DFT results

Crystal	Symmetry	System	Theory	Remark	Result
added Mo atom in a-ZrSiO4	-	lowest-energy site per supercell, averaged over supercells	PBEsol on r²SCAN geometries	not checked against measurements; a learned potential made the glass	(4+/5+) level relative to the valence band maximum 1.45 eV
otherwise hydrogen-terminated diamond(111)	-	reaction B(CH3)3(g) → B(CH3)2* + CH3* (dissociative adsorption) at two neighbouring top atoms (bare C and bare C), surface supercell of 0.88 nm²	RPBE//r²SCAN+rVV10	not checked against measurements; a structure isn't fully relaxed; its electronic state is in doubt	E_ads of the unreacted molecule (negative = bound) 0.76 eV; E(product) − E(separated reactants) -0.76 eV
added Zn atom in a-TiB2	-	largest interstitial voids as initial sites, relaxed, arithmetic mean over sites	RPBE on r²SCAN geometries	the same calculation in r2SCAN missed its lab check; a learned potential made the glass; the glass settled further at some sites; an estimate, as the glass settled further at some sites; single hops understate the barrier to diffusion	saddle-point energy of the lowest-barrier hop relative to bulk Zn 2.26 eV
Al3Hf	I4/mmm, tetragonal	Al-rich by 0.2 at.%, D0_22 phase	PBEsol + transition-state theory with r²SCAN vibrations	the same calculation in r2SCAN missed its lab check on diffusion in compounds; a lower path may exist	E_a of the formula-unit net-transport diffusivity (not tracer) at 300 °C, ⊥ c 3.23 eV; log10 of the mass-transport (not tracer) diffusion coefficient of whole formula units in cm²/s at 100 °C in the basal plane -45.7; log10 of the mass-transport (not tracer) diffusion coefficient of whole formula units in cm²/s at 300 °C in the basal plane -30.6; log10 of the mass-transport (not tracer) diffusion coefficient of whole formula units in cm²/s at 400 °C in the basal plane -26.4
gas-phase ligand exchange Ir(acac)3 + AlH3 → IrH(acac)2 + AlH2(acac)	-	acac: acetylacetonate	transition-state theory with Eckart tunneling on ωB97M-V//ωB97X-D3(BJ)	not checked against measurements; in ωB97M-V at 300 °C it's limited by collisions, so only an upper bound; part of the path wasn't followed, so the barrier may be higher; a far lower saddle may exist; overstated, as the saddle lies below the reactants	log10 rate constant (cm3 molecule-1 s-1, 100 °C, high-P limit) -9.4; log10 rate constant (cm3 molecule-1 s-1, 200 °C, high-P limit) -9.3; log10 rate constant (cm3 molecule-1 s-1, 300 °C, high-P limit) -9.4; log10 rate constant (cm3 molecule-1 s-1, 400 °C, high-P limit) -9.6
NaCl-type Al0.75Sc0.25N with hafnium substituting for 2.08% of the cations and carbon for 2.08% of the anions	-	zero stress, one Al35Sc12HfCN47 special quasirandom structure (SQS)	r²SCAN+rVV10	this method missed its lab check	total energy difference with respect to the wurtzite phase 152.1 meV per formula unit
substitutional indium (In_Hf) near the interface in an amorphous HfO2-on-In3GaZn2O8 stack, both layers amorphous	-	site in the amorphous HfO2 film, 0.7 Å off interface 2, CN = 8 (O)	HISS	one site in one model; a metastable level in HSE06; the same calculation in HSE06 missed its lab check	thermodynamic charge-state transition energy (0/-1) measured from the valence band top of amorphous In3GaZn2O8 1.49 eV
clean α-Al2O3(0001) surface	-	Cl atom (bonded to W, and to Al of the surface; one of 2 alike) of intact adsorbed WOCl4, surface concentration Γ = 0.73 nm⁻²	r²SCAN ΔSCF on r²SCAN+rVV10 geometries	its lab check passed, but had no case like this; partly dissociated, with a bond stretched by over 18%; at best metastable, as a reacted form is lower; a bond of the surface opens	Cl 2p3/2 BE (vs. E_vac of the adsorbate-free surface, one-point calibration to experiment) 204.70 eV
polar orthorhombic Hf0.5Zr0.5O2 (space group Pca2_1) with 6.25% of the cations replaced by Ba and 12.5% by Nb	-	zero stress, one Hf13Zr13Nb4Ba2O64 special quasirandom structure (SQS)	r2SCAN	-	tr(ε^S)/3 (static, relative) 28.2; clamped static relative permittivity along a (long axis) 24.3; b-axis static k value at fixed strain 31.2; polar-axis (c) static dielectric constant, strain-clamped 29.0
SiO2/4H-SiC structure (polar faces) after nitridation	-	C atom (bonded to 1 H at 1.09 Å and 3 Si at 1.98 to 2.02 Å; 4.5 Å from the defect's centre; 0.5 Å into the amorphous SiO2 from the interface at the Si face (0001) of 4H-SiC) at an O vacancy with added 2 H (charge 0; 1.3 Å into the amorphous SiO2 from the interface at the Si face (0001) of 4H-SiC) in a stack	HSE06 ΔSCF	atoms' shifts narrowly missed their lab check; one small model of the interface; includes this model's interface dipole	C 1s core-level shift relative to the mean binding energy inside defect-free 4H-SiC 0.49 eV
loss of one H atom from adsorbed CH3CH2CH2CH2 to the Rh(100) surface, leaving CH3CH2CHCH2* and H*	-	-	RPBE//rev-vdW-DF2	-	transition-state energy relative to the adsorbed reactant 0.26 eV
the gas-phase ligand exchange TaCp(CO)4 + AlH3 → TaH(CO)4 + AlH2Cp	-	-	r²SCAN-D4//ωB97X-D3(BJ)	not checked against measurements	enthalpy change from reactants to products at 298 K 217.0 kJ mol⁻¹
amorphous ZrO2/amorphous Al2O3 heterostructure	-	O atom (bonded to 4 Zr at 2.18 to 2.44 Å; 4.6 Å from the defect's centre; 5.4 Å into the amorphous ZrO2 from the other interface) at an O vacancy (charge +1; spin moment 1 μB; 5.6 Å into the amorphous ZrO2 from the interface) in a stack	PBEsol ΔSCF on HSE06 geometries	atoms' shifts narrowly missed their lab check; one small model of the interface; the mean of any spin-split line; includes a wider rearrangement of the stack	O 1s chemical shift from the average binding energy in the bulk-like region of the amorphous ZrO2 in the absence of the defect 0.00 eV
cation–anion codoped Pca2₁ HfO2 (Sc on 6.25% of cation sites, H on 3.12% of anion sites)	-	zero stress, single Hf30Sc2O62H2 SQS, homogeneous polarization switching via Pbcm, O ions crossing the cation planes	r²SCAN+rVV10	-	volume per cation at the transition state 32.31 Å^3; calculated band gap (at the transition state) 4.8 eV
a-InZnO (In:Zn = 2:1)	-	O atom (bonded to 3 In; 3.97 Å from the defect) at an O vacancy (charge +2; the missing O was bonded to 2 In and 1 Zn; nearest metals In at 2.4 Å, Zn at 2.6 Å, In at 2.8 Å, In at 3.0 Å and In at 3.1 Å)	LAK on r²SCAN geometries	such values missed their lab check; a learned potential made the glass	electric quadrupole coupling constant C_Q of the O-17 nucleus 4.09 MHz
diffusion of O in bulk bcc Ta	-	-	RPBE	the same calculation in r2SCAN missed its lab check	Q (formation + migration) 0.89 eV